DFT results

With ωB97X-D3(BJ), we obtain for gaseous NbCl4(SMe) (name: tetrachloro(methanethiolato)niobium) a maximum bond angle θ(Cl-Nb-S) of 120 °.